Calculated properties

According to PBE0-D3(BJ)/SMD//B3LYP-D4, H3O⁺-mediated Nb–O bond hydrolysis in NbO(OH)2–ONbO(OH)2 (Nb2O5 cluster model) in aqueous solution (explicit solvation by 3 extra waters, 1 molar etchant, hydrolytic mechanism) (remark: this method missed its lab check; the change with temperature is unreliable; the metal has fewer neighbors than in many solids, so may react far more easily than its film; the metal may hold too few waters; ωB97M-V's barriers on metals are below measured ones; forms with a further bridge, which can be much lower, were left out) has a log10 of the Eyring rate constant per bond (s⁻¹) at 80 °C and 1 M etchant of 7.6 and a log10 of the Eyring rate constant per bond (s⁻¹) at 160 °C and 1 M etchant of 6.6.